formula	symmetry	system	theory	remark	result
alpha-Al2O3	R-3c	interstitial Al, charge +2, spin 1/2, about C3 symmetry, nucleus: Al with 3 O at 1.77 Å and 1 Al at 2.25 Å, with the most spin	DD-PBE0 on HSE06 geometries	this charge is never the stable one	aluminum-27 nuclear quadrupole coupling eQV_zz/h -18.1 MHz; Voronoi atomic spin population ρ 0.349 electrons
wurtzite AlN	P63mc	As on N's site, charge +3, spin 1/2, about C1 symmetry, nucleus: Al with 4 N at 1.86 to 1.91 Å, 4.97 Å from the atom with the most spin	DD-PBE0 on HSE06 geometries	the sign means little, as η is near 1	aluminum-27 nuclear quadrupole coupling eQV_zz/h -3.82 MHz